crystal; space group; method; result
LaCuOSe; P4/nmm; an optimally tuned hybrid (PBE-based, with a spin-orbit correction); calculated smallest vertical gap minus fundamental gap at the optimally tuned hybrid level 0.00 eV
MgZnAl4O8; R-3m; an optimally tuned hybrid (PBE-based, with a spin-orbit correction); calculated smallest vertical gap minus fundamental gap at the optimally tuned hybrid level 0.00 eV
chalcopyrite BeSiN2; -; an optimally tuned hybrid (PBE-based); "calculated smallest vertical gap minus fundamental gap at the optimally tuned hybrid level 0.00 eV; tuned fraction of short-range exact exchange 29.7 %; second central moment of the Wannier function used in the tuning procedure 1.21 Å²"
CuCdGaS3; Cm; an optimally tuned hybrid (PBE-based, with a spin-orbit correction); calculated smallest vertical gap minus fundamental gap at the optimally tuned hybrid level 0.00 eV
NaBa2SrCdAsS3; R3m; an optimally tuned hybrid (PBE-based, with a spin-orbit correction); calculated smallest vertical gap minus fundamental gap at the optimally tuned hybrid level 0.02 eV
coesite (SiO2); C2/c; an optimally tuned hybrid (PBE-based); "calculated smallest vertical gap minus fundamental gap at the optimally tuned hybrid level 0.20 eV; tuned fraction of short-range exact exchange 39.5 %; second central moment of the Wannier function used in the tuning procedure 1.36 Å²"
Cu3Mg2SbO6; C2/m; an optimally tuned hybrid (PBE-based, with a spin-orbit correction); calculated smallest vertical gap minus fundamental gap at the optimally tuned hybrid level 0.00 eV
Ag2Hg2SiS5; C2; an optimally tuned hybrid (PBE-based, with a spin-orbit correction); calculated smallest vertical gap minus fundamental gap at the optimally tuned hybrid level 0.00 eV
Li5GaGe2O8; P2_1; an optimally tuned hybrid (PBE-based, with a spin-orbit correction); calculated smallest vertical gap minus fundamental gap at the optimally tuned hybrid level 0.00 eV
BiAsO4; I41/amd; an optimally tuned hybrid (PBE-based, with a spin-orbit correction); calculated smallest vertical gap minus fundamental gap at the optimally tuned hybrid level 0.06 eV
Cs3KAu2Br2; P4/mmm; an optimally tuned hybrid (PBE-based, with a spin-orbit correction); calculated smallest vertical gap minus fundamental gap at the optimally tuned hybrid level 0.92 eV
Be3SiPS2Cl3; I2_12_12_1; an optimally tuned hybrid (PBE-based); "calculated smallest vertical gap minus fundamental gap at the optimally tuned hybrid level 0.10 eV; tuned fraction of short-range exact exchange 28.3 %; second central moment of the Wannier function used in the tuning procedure 2.42 Å²"
YMgAlGeO6; C2/c; an optimally tuned hybrid (PBE-based, with a spin-orbit correction); calculated smallest vertical gap minus fundamental gap at the optimally tuned hybrid level 0.00 eV
GaTi2VO8; Cmce; an optimally tuned hybrid (PBE-based, with a spin-orbit correction); calculated smallest vertical gap minus fundamental gap at the optimally tuned hybrid level 0.04 eV
AgCu2TaTe4; P-42m; an optimally tuned hybrid (PBE-based, with a spin-orbit correction); calculated smallest vertical gap minus fundamental gap at the optimally tuned hybrid level 0.65 eV
BeGeN2; P21; an optimally tuned hybrid (PBE-based, with a spin-orbit correction); calculated smallest vertical gap minus fundamental gap at the optimally tuned hybrid level 0.00 eV